- tetragonal Cr$_2$Pt$_9$Ge (P4/mmm): DFT (r2SCAN) mean Bader basin volume V$_{Bader}$ of Cr 9.5 Å³, mean Bader basin volume V$_{Bader}$ of Pt 16.5 Å³, mean Bader basin volume V$_{Bader}$ of Ge 11.9 Å³
- orthorhombic RbLiY$_2$O$_4$ (Cmcm): DFT (r2SCAN) occupation n_4p per Rb atom 5.9, DOS-weighted average of E − E$_{VBM}$ over occupied Rb 4p states -9.21 eV, occupation n_4d per Y atom 1.3, DOS-weighted average of E − E$_{VBM}$ over occupied Y 4d states -1.84 eV, occupation n_2p per O atom 5.1, DOS-weighted average of E − E$_{VBM}$ over occupied O 2p states -1.28 eV
- rhombohedral Mg$_2$ZnWO$_6$ (R3): DFT (r2SCAN) average Bader charge of Mg 1.76 e, average Bader charge of Zn 1.36 e, average Bader charge of W 3.12 e, average Bader charge of O -1.34 e
- rhombohedral SrAl$_2$As$_2$O$_7$ (R32): hybrid DFT (HSE06) calculated E$_g$ 5.6 eV
- V3RuRh2 (Cmmm): DFT (r2SCAN) Fermi-level density of states 0.87 per eV per atom
- hexagonal MgRh$_3$Ga$_2$ (P6/mmm): DFT (r2SCAN) ρλ product along the least favorable axis 25.8 ×10⁻¹⁶ Ω m²
- Rb2MgBe2Se4 (C2/m): DFT (r2SCAN) occupation n_4p per Rb atom 6.0, DOS-weighted average of E − E$_{VBM}$ over occupied Rb 4p states -11.03 eV, occupation n_4p per Se atom 4.9, DOS-weighted average of E − E$_{VBM}$ over occupied Se 4p states -2.03 eV
- La2NiPtN (P4/mmm, no. 123): DFT (r2SCAN) formation energy per atom -1.0 eV/atom
- leucophanite (NaCaBeSi$_2$O$_6$F): DFT (r2SCAN) formation energy per atom -3.1 eV/atom
- tetragonal ZrTa$_4$Nb$_5$ (P4/mmm): DFT (r2SCAN) average Bader charge of Zr 0.70 e, average Bader charge of Ta -0.12 e, average Bader charge of Nb -0.05 e
- tetragonal SrPbMn$_2$Cl$_8$ (I$\bar{4}$m2): r²SCAN+U+rVV10 V/N 30 Å³ per atom
- monoclinic V$_3$RuIr$_6$ (P2$_1$/m): DFT (r2SCAN) mean Bader basin volume V$_{Bader}$ of V 8.8 Å³, mean Bader basin volume V$_{Bader}$ of Ru 13.2 Å³, mean Bader basin volume V$_{Bader}$ of Ir 16.3 Å³